Computed values

DFT (r2SCAN) gives stannite-type HgCu2GeS4 a shear modulus of 29 GPa and a Young's modulus of 77 GPa.
DFT (r2SCAN) predicts that monoclinic gallium oxide has a density of 5.93 g/cm³, an energy above competing phases of -335 meV/atom and a cohesive energy of 4.93 eV/atom. As measured, it has a density of 5.88 g/cm³ (beta) and a cohesive energy of 4.94 eV per atom (heats of formation).
derived from AMSET without the carriers' screening of phonons (r2SCAN's bands fitted to HSE06's, with spin-orbit coupling), and from the phonons' Boltzmann equation (r2SCAN+rVV10) predicts that Cd2HgMgSe4 (space group I-42m, tetragonal) has a peak figure of merit with electrons at 600 K for the lattice scaled from 300 K of 0.262.
r2SCAN+rVV10 predicts that Ga2SeS (space group P-3m1, trigonal) has a volume of 23.1 Å³ per atom.
r2SCAN+rVV10 predicts that wurtzite InP (space group P63mc) has a shear modulus of 33 GPa and a Young's modulus of 86 GPa. In the lab, InP (F-43m) shows a Young's modulus of 95 GPa (polycrystal). In the lab, InP (zincblende, F-43m) shows a shear modulus of 36.5 GPa (isotropic polycrystal average).
r2SCAN+rVV10, with independent particles predicts that BiMg3Li4 (space group Im-3m, cubic) has a film's extinction coefficient k at 193 nm of 1.62, a film's refractive index n at 193 nm of 0.42 and a thickness for an optical density of 3 at 193 nm of 74 nm.
DFT (r2SCAN) gives AgMg2AlTe4 (space group I-42m) a lattice thermal conductivity in its best direction at 300 K by the Boltzmann equation in r2SCAN of 2.90 W/(m K).
r2SCAN+rVV10 gives a (001)-oriented Hf4N surface (space group Cmce, orthorhombic) a surface energy of 2.54 J/m².
hybrid DFT (HSE06) predicts that CuCd3 (space group P42/mnm) has a calculated band gap of 0.00 eV.
DFT (r2SCAN) gives MoV3O6 (space group R3, rhombohedral) a volume of 10.3 Å³ per atom.
HSE06 with spin-orbit coupling where it matters, at 300 K gives Pb4Zr3TiO12 (PZT 75/25) (space group Pm, monoclinic) a density-of-states mass of the holes in HSE06 of 1.23 mₑ.
DFT (r2SCAN) gives CoV2S4 (space group C2/m) a net magnetic moment of 0.14 μB per atom.
hybrid DFT (HSE06) gives chalcopyrite-type zinc silicon phosphide a formation energy of -0.39 eV per atom. Experimentally, ZnSiP2 (I-42d) has a formation enthalpy of -123.9 kJ/mol.
DFT (r2SCAN) gives alpha-strontium metasilicate (gap: HSE06, wavelength: 589, thickness: 500) a calculated Kane energy of the transition across the least direct gap of 0.00 eV.
BSE on r2SCAN gives trigonal yttrium oxyfluoride a linear dichroism of the O K edge of 1.45 Mb and a depth of the O K edge's first peak under the conduction band by the Bethe-Salpeter equation of 1.5 eV.
DFT (r2SCAN) gives a (001)-oriented Ti4O5 surface (space group I4/m, tetragonal) a surface energy of 1.10 J/m².